Q: What does optB86b-vdW give for single-layer GaSe stacked on polar single-layer CuBiP2Se6 (supercell √3×√3 over 1×1, rotated 30°, polar layer adapted to fit, change from the polar dipole pointing away from GaSe to pointing toward GaSe) (remark: not checked against measurements)?
A: The change in the electrostatic potential step (vacuum above minus below) is 0.584 V and the change in the mean electrostatic potential at GaSe's atoms relative to the polar layer's is 0.277 V.